Computed values

r²SCAN predicts that LaO2 in P-1 has an effective electron mass at 5° to the [101] direction of 6.7 m0, an effective electron mass at 18° to the [1−10] direction of 9.9 m0 and an effective electron mass at 18° to the [11−1] direction of 15 m0.
r2SCAN+rVV10 gives C4H14Al2N2O10P2 in P2_1/c a magnitude of the Al quadrupole coupling constant of 5.41 MHz, an Al NQR frequency ν_NQR (highest line) of 1.58 MHz, an electric field gradient Vzz at P of -1.98 ×10²¹ V/m² and an EFG asymmetry (P) of 0.48.
r²SCAN gives Ta4SnB3 in P6_3/mmc a tantalum 5d occupation number per atom of 3.9, a DOS-weighted average of E − EF over occupied Ta 5d states of -3.33 eV, a tin 5s occupation number per atom of 1.4, a DOS-weighted average of E − EF over occupied Sn 5s states of -8.22 eV, a tin 5p occupation number per atom of 2.7 and a DOS-weighted average of E − EF over occupied Sn 5p states of -3.93 eV.
r2SCAN+U predicts that Na3Li2PuO6 in C2/m has an electric field gradient Vzz at Li of 0.04 ×10²¹ V/m², an EFG asymmetry (Li) of 0.68, a magnitude of the Li quadrupole coupling constant of 0.039 MHz and a Li NQR frequency ν_NQR (highest line) of 0.021 MHz.
r2SCAN+rVV10 gives Y3ScTe6 in R-3 an E_f of -1.5 eV/atom.
r2SCAN+rVV10 predicts that Tl3AcPu2Se6 in C2/m has a maximum integrated spin magnetization within an atomic sphere of 4.83 μB.
r²SCAN gives CaLa3Rh8 in R3m an electric field gradient Vzz at Ca of -0.12 ×10²¹ V/m², an EFG asymmetry (Ca) of 0.00, a magnitude of the Ca quadrupole coupling constant of 0.122 MHz and a Ca NQR frequency ν_NQR (highest line) of 0.026 MHz.
r²SCAN gives CaNiSi2 in Cmcm a modulus of elasticity in shear of 59.0 GPa, a Young's modulus of elasticity of 148 GPa, a negative ratio of transverse to axial strain of 0.26, a density of 3.86 g/cm3, a modulus of hydrostatic compression of 100 GPa and an elastic anisotropy (universal index) of 0.31.
r²SCAN predicts that Y8Ge5As in I-4 has an yttrium 4d occupation number per atom of 2.0, a DOS-weighted average of E − EF over occupied Y 4d states of -2.53 eV, a germanium 4s occupation number per atom of 1.4, a DOS-weighted average of E − EF over occupied Ge 4s states of -8.50 eV, a germanium 4p occupation number per atom of 3.2 and a DOS-weighted average of E − EF over occupied Ge 4p states of -2.22 eV.
r2SCAN+rVV10 predicts that AuBiSb2 in C2/m has a free-carrier plasma energy without interband screening of 7.28 eV, a minimum unscreened plasma energy over polarizations of 6.29 eV, an energy of the lowest-lying plasmon of 15.08 eV, a localised surface plasmon Q factor (−ε1/ε2) for 633 nm light of 1.4, a solar absorptivity of the opaque material of 18 % and a luminous transmittance of a 10 nm thick film of 14 %.
r2SCAN+rVV10 predicts that Cs2NaLuBi2 in Ibam has an electron effective mass me* along the c direction of 0.18 m0, an effective mass of electrons along the crystallographic b axis of 0.27 m0 and a conduction-band effective mass along a of 0.29 m0.
r²SCAN predicts that TaRhPt2 in Amm2 has a Bader volume averaged over Ta sites of 11.9 Å3, a Bader volume averaged over Rh sites of 15.0 Å3 and a Bader volume averaged over Pt sites of 16.9 Å3.